Simulation summary

3-layer stack of α-In2Se3-type Ga2Se3 (fourfold side down) in AbBcA BaAcB AbBcA stacking, stacking listed bottom to top, anions in uppercase | optB86b-vdW (remark: not checked against measurements; rough, as the gap is nearly or fully closed) | average electrostatic potential at the atoms of layer 2 relative to those of layer 1 (layers numbered from the bottom): -566.1 mV | average electrostatic potential at the atoms of layer 3 relative to those of layer 2 (layers numbered from the bottom): -508.8 mV